Simulation summary

crystal	symmetry	case	functional	remark	result
monoclinic HfO2	-	Au at an interstitial site, under the most favorable growth conditions for the defect	r2SCAN with HSE06 band edges	further charges may be stable	E_form at the VBM (q = +3) -1.23 eV
Sr2Hf3O8	C2/m	Fe on Hf's site, site 4h at 0 0.26 0.5	r2SCAN with HSE06 band edges	-	transition level ε(2+/+) measured from the VBM 0.42 eV; transition level ε(2+/+) measured down from the CBM 5.53 eV; transition level ε(+/0) measured from the VBM 1.84 eV; transition level ε(+/0) measured down from the CBM 4.11 eV; transition level ε(0/-) measured from the VBM 2.02 eV; transition level ε(0/-) measured down from the CBM 3.93 eV
Cs2NaTlBi2 intermetallic	Ibam	-	r2SCAN+rVV10	-	N(E_F) with SOC 0.16 per eV per atom
M-type HoTaO4	-	Co incorporated on the Ta sublattice, under the most favorable growth conditions for the defect	r2SCAN with HSE06 band edges	-	E_form at the VBM (q = +2) 0.52 eV
Sc3Au2Sn3 intermetallic	P-62m	-	DFT-r2SCAN	-	Au-site V_zz 8.02 ×10²¹ V/m²; asymmetry parameter of the electric field gradient at Au 0.00
Ni2Au2In	P4/mbm	-	DFT-r2SCAN	-	Au-site V_zz 18.6 ×10²¹ V/m²; asymmetry parameter of the electric field gradient at Au 0.55
Ba3SrAm2Ir2O12	P-4	-	DFT-r2SCAN	-	unsigned quadrupole coupling constant (QCC) of Ir 75.3 MHz; max. NQR freq. (Ir) 40.2 MHz
potassium iridium oxide (K4IrO5)	I4	Mössbauer hyperfine parameters of 193Ir	DFT-r2SCAN	-	quadrupole splitting ΔE_Q of Ir 9.36 mm/s; Ir-site V_zz 60.7 ×10²¹ V/m²; asymmetry parameter of the electric field gradient at Ir 0.00
thallium copper hafnium selenide (TlCuHfSe3)	Cmcm	-	r2SCAN with spin–orbit coupling	The undoped crystal's own electrons and holes change the coefficient by 10 μV/K or more up to 10¹⁸ per cm³ at 600 K and up to 10¹⁹ at 900 K, and the second set's often at heavier doping and lower temperature too. Those values hang on the gap, and on giving electrons and holes the same relaxation time. r2SCAN usually makes a gap too narrow. HSE06 gives these bands a gap of 1.19 eV	intrinsic thermopower at 300 K with a scattering rate proportional to the density of states 261 μV/K
As2Se2S	C2/m	-	r2SCAN+rVV10	-	rms displacement of As along the a axis at 298 K 0.137 Å; rms vibrational amplitude of As in the b direction at 298 K 0.107 Å; u_rms of As along c at 298 K 0.137 Å; rms displacement of Se along the a axis at 298 K 0.118 Å; rms vibrational amplitude of Se in the b direction at 298 K 0.100 Å; u_rms of Se along c at 298 K 0.143 Å
Ti2MnCo9 intermetallic	R3m	-	r2SCAN with spin–orbit coupling	-	local orbital moment on Mn for spin quantisation along the c axis 0.017 μ_B; orbital magnetic moment of manganese with spins along the a axis 0.014 μ_B
MgZrHg2	P4/mmm	-	DFT-r2SCAN	-	asymmetry parameter of the electric field gradient at Hg 0.00; unsigned quadrupole coupling constant (QCC) of Hg 59.6 MHz; max. NQR freq. (Hg) 29.8 MHz